First-principles data

Task: estimate the r2SCAN meta-GGA result for a neutral Ge vacancy in ordered Si<sub>0.5</sub>Ge<sub>0.5</sub> in P4<sub>1</sub>22, No. 91 (64-atom host supercell).
Answer: avg. 1NN radial relaxation around the defect (+ outward, − inward) -0.275 Å and maximum change in position of a host atom 0.409 Å

Task: estimate the r2SCAN meta-GGA result for NbCrN(110) surface in P4/nmm, No. 129 (film thickness 6.4 Å).
Answer: DOS near E<sub>F</sub> (about ±0.2 eV) 0.510 states/eV per atom

Task: estimate the r2SCAN meta-GGA result for KCu<sub>3</sub>Se<sub>2</sub> in C2/m, No. 12.
Answer: lattice constant a 15.17 Å, b-axis lattice constant 3.994 Å and lattice constant c 8.403 Å

Task: estimate the r2SCAN meta-GGA result for InGaSb2 in C222.
Answer: DOS near E<sub>F</sub> (about ±0.4 eV) 0.371 states/eV per atom